Computed values

Q: What does r²SCAN+rVV10 give for the reaction HfCl4 → HfCl3* + Cl* at a full inhibitor layer of diethyl sulfide (bound by Et2S → C2H5S* + C2H5*; 2.7 per nm²), less one molecule per cell, on bare W(110) (1.48 nm² cell) (remark: not checked against measurements)?
A: The transition-state level, with the zero of energy at the separated reactants is -1.98 eV, the ETS − EIS, with the adsorbed state as initial state (IS) is 0.41 eV, the TS energy on the inhibited surface relative to that on the uninhibited surface, each at its best site is 1.04 eV and the reaction energy before product desorption, relative to the separated reactants is -2.08 eV.

Task: estimate the DFT (PBEsol) result for RP Sr2TiO4 (film orientation: (001), biaxial strain: +0.5%, SG: I4/mmm) (remark: not checked against measurements).
Answer: energy cost of straining the stress-free cell 3.9 meV per formula unit and avg. in-plane stress (tensile +, compressive −) 1.3 GPa

Task: estimate the hybrid DFT (HSE06) result for an interstitial O2 molecule in amorphous In-Ga-Zn oxide (In:Ga:Zn = 3:1:1) (at a site beside a void where it rests at charge 0 as a triplet O2 molecule, with O bonded to no metal, and O bonded to no metal, Fermi level at the conduction band minimum, against O2 gas) (remark: a learned potential made the glass; not checked against measurements, and a related check on crystals missed; without dispersion; one site in one model).
Answer: charged-state formation energy (q = -2) 0.53 eV

Q: What does DFT (r2SCAN) give for the CTB on (111) in CdTe (space group F-43m) (rotation twin, n = 2×10²⁰ cm⁻³)?
A: The excess volume per unit fault area, ΔV/A is 0.01 Å.